At the ωB97X-D3(BJ) level, the post-reaction complex for the gas-phase ligand metathesis MoO2F2 + SiH(CH3)3 → MoH(O)2F + SiF(CH3)3 (spin singlet) shows a length of the Mo–F bond that is cleaved in the reaction of 2.44 Å, a Mo-F Mayer bond order (bond broken by the reaction) of 0.15, a length of the Si–H bond that is cleaved in the reaction of 4.01 Å, a Si-H Mayer bond order (bond broken by the reaction) of 0.00, a distance between the Mo and H atoms that become bonded in the reaction of 1.70 Å and a Mo-H Mayer bond order (bond formed by the reaction) of 0.95.

According to PBEsol ΔSCF on r²SCAN+rVV10 geometries, a C atom (in C4H12NSi; bonded to 3 H and N; one of 2 alike) of the adsorbed product of the step O-H* + SiMe2(NMe2)2 → O-SiMe2(NMe2)* + HNMe2 on a-SiO2 with OH coverage of 4.1 nm⁻² (surface concentration Γ = 0.69 nm⁻²) (remark: not checked against measurements; one small patch, and a learned potential made the glass; the surface is metastable, as it has a lower form; the product may have lower forms) has a C 1s binding energy shift relative to C bonded to 3 H and one N in gas-phase SiMe2(NMe2)2 of 0.16 eV.

According to rev-vdW-DF2, an ordered monolayer of the aminosilane C10H17NSi (O-H* + R-SiMe2(NMe2) → O-SiMe2R* + HNMe2, R = phenyl) on hydroxylated wurtzite ZnO(0001), with 5.6 bridging OH per nm² (2.77 molecules/nm², 2 per cell) (remark: this kind of calculation missed its lab check; the polar slab has an unscreened field; such tilts were far too large; includes a rearrangement of the surface) has a tail tilt ⟨θ⟩ from the surface normal of 42 deg.

At the r²SCAN level, interstitial Ag in cuprite Cu2O (remark: the spin is unsure; a lower state may be missing) shows a N_unpaired (q = +1) of 0.0 and a N_unpaired (q = 0) of 1.

According to rev-vdW-DF2 on r²SCAN+rVV10 geometries, the reaction Ta-N + H2S → Ta-SH + H-N of one molecule with one Ta-N bond in amorphous Ta3N5 network (one representative bond of length 2.09 Å between the attacked Ta (bound to 5 N) and the departing N (bound to 4 Ta, at 97°, 99° and 148° to the bond)) (remark: barely checked against measurements; a learned potential made the glass; other bonds change too; probably about 0.2 eV too low, to judge by coupled cluster on molecules; the search is unsure in glasses with a metal; the attacked bond doesn't fully break) has an E(TS) − E(free molecule) − E(empty glass) of 1.78 eV and a transition-state energy above the molecule's lowest state beside the bond of 0.35 eV.

At the PBEsol level, the [-12-10] step on the (10-10) surface of Co (space group P6_3/mmc, hexagonal) ((30-31) vicinal slab, no reconstruction, step height 1 layer, terrace width 11.9 Å, short first interlayer spacing on the terrace, lowest-energy step-edge termination (PBEsol), minimum coordination number 8 at Co, mean for Co sites of coordination number 8 within 2.92 Å) shows an outward displacement from the bulk position normal to the vicinal surface of -0.08 Å, a mean bond-length relaxation (d − d_bulk)/d_bulk of -1.2 %, an occupied d-band center relative to the Fermi level of -2.04 eV and a local magnetic moment of 1.76 μ_B.

According to RPBE//rev-vdW-DF2, the reaction MoO2(acac)2* → MoO2(CH3C(O)CC(CH3)O)(acac)* + H* on Mo(110) precovered with 1.1 acac per nm² (1.75 nm² cell, acac: acetylacetonate) (remark: the barrier may be far too high, as the path may not begin at the reactant's lowest pose; the search may have missed a lower arrangement of the layer; the clean surface's value is doubtful) has a transition-state energy relative to that on the clean surface, both referenced to the gas phase of 0.38 eV.

At the RPBE ΔSCF on r²SCAN+rVV10 geometries level, a Si atom (in C6H14NSi; bonded to N, and to 4 Ta of the surface) of reacted SiH3(NiPr2) (split into C6H14NSi (on Ta) and 3 × H (on Ta)) on bare Ta(110) (coverage 0.81 per nm²) (remark: not checked against measurements; other products may be lower) shows a vacuum-referenced Si 2p3/2 BE shift (adsorbate-free substrate's work function added) from the gas-phase SiH3(NiPr2) value for Si with bonds to 3 H and N of -3.08 eV.

At the LAK on r²SCAN geometries level, Nb-doped α-Ga2O3 (R-3c) with 3.12% of the Ga sites substituted (1.3×10²¹ cm⁻³) (without spin-orbit coupling, periodic arrangement of neutral dopant atoms, undoped bulk r2SCAN cell dimensions) (remark: not checked against measurements) shows a spin magnetic moment per dopant atom of 1.93 μ_B, a site-projected magnetic moment of Nb of 1.48 μ_B and a spin magnetic moment on the atoms coordinating Nb of 0.06 μ_B.

According to HSE06, substitutional Nb on the Ga site in GaP (charge +1, spin 1/2, about D2d symmetry, nucleus: P with 4 Ga at 2.35 to 2.36 Å, 4.55 Å from the atom with the most spin, mean of 4 alike) (remark: the isotropic part lacks core polarization) has a ³¹P principal hyperfine coupling constant (smallest in magnitude) of 0.62 MHz, a median-magnitude eigenvalue of A(³¹P) of -2.16 MHz and a ³¹P HFC A_zz (principal value of largest magnitude) of -2.31 MHz.

At the LAK on r²SCAN geometries level, a Zn atom (bonded to 4 O; 2.48 Å from the defect) at interstitial H (charge -1; as a hydroxyl; nearest metals Zn at 2.5 Å, Ga at 2.5 Å, Zn at 2.6 Å, Zn at 2.7 Å and Zn at 3.0 Å) in amorphous Ga-Zn-O with Ga:Zn = 1:2 (remark: such values missed their lab check; a learned potential made the glass; metals trap two of the electrons, and in HSE06 such forms are almost never as stable as charge +1; includes a lasting rearrangement of the glass) shows a ⁶⁷Zn quadrupolar coupling constant C_Q of 29.1 MHz.

At the LAK with a full core hole on r²SCAN geometries level, an O atom (neighbours Ga at 1.81 Å (which has 4 O), Ga at 1.92 Å (3 O), In at 2.12 Å (5 O); 2.17 Å from the defect) at an O vacancy (charge 0; the missing O was bonded to 4 Ga; nearest metals Ga at 1.3 Å, Ga at 1.6 Å, Ga at 2.3 Å, Ga at 2.3 Å and Ga at 3.4 Å) in amorphous In-Ga-O with In:Ga = 1:5 (broadening width 1 eV, energies corrected to reproduce the experimental peak in ZnO) (remark: such values missed their lab check; a learned potential made the glass) shows an O K-edge onset energy (σ = 0.25 Mb) of 531.80 eV, an O K-edge absorption centroid position in the 528–548 eV window of 538.32 eV, a X-ray absorption peak energy E_p (O K edge, 1st of 3 peaks) of 535.0 eV, a hν at the 2nd of 3 O K-edge absorption maxima of 537.3 eV and an energy of the 3rd of 3 absorption maxima at the oxygen K edge of 544.6 eV.

According to B2GP-PLYP-D3(BJ)//ωB97X-D3(BJ), gaseous BCl2(hmds) (name: (bis(trimethylsilyl)amino)dichloroborane) (remark: not checked against measurements) has an AIE of 8.54 eV.

At the r²SCAN level, an O atom (bonded to 1 In and 2 Ga; 2.79 Å from the defect) at two interstitial H from a split H2 (charge 0; as one H on metal and a hydroxyl; the metals nearest to either H are In at 1.9 Å, Zn at 2.4 Å, Zn at 2.4 Å, Zn at 2.5 Å and Zn at 2.5 Å) in a-In–Ga–Zn–O with cation ratio In:Ga:Zn = 2:1:2 (remark: not checked against measurements; a learned potential made the glass; with the core hole its sign may differ) shows an initial-state chemical shift of the O 1s binding energy from its mean in the defect-free film of 0.03 eV and an initial-state ΔBE(O 1s) vs. the same atom without the defect of -0.26 eV.

According to r²SCAN with HSE06 band edges, interstitial Pt in normal spinel MgAl2O4 (atoms exchanged with reservoirs of the pure elements) (remark: a lower state may be missing; not checked against measurements) has a defect formation energy at mid-gap of 8.30 eV and a favoured charge state with the Fermi energy at the middle of the band gap of 0.00 e.

At the r²SCAN+rVV10 level, a bilayer of BiTeI (Te-Bi-I from the bottom) sliding from AbC AcB to AbC BaC stacking (stacking listed bottom to top, anions in uppercase) (remark: not checked against measurements) shows a lone-BiTeI-layer potential step magnitude on this lattice of 0.380 V, an electrostatic potential step change (top − bottom, in vacuum) of -28.2 mV, a magnitude of ΔP_2D/2 on switching (out-of-plane dipole per unit area) of 0.125 pC/m, an E_b in AbC BaC stacking of 13.70 meV/Å², an interlayer sliding barrier, starting from the AbC BaC stacking of 20.08 meV per unit cell and a sliding barrier per area out of AbC BaC stacking of 1.224 meV/Å².